First-principles data

MnNiSi4 in P4/mmm was studied in r²SCAN, where its formation energy equals -0.19 eV/atom.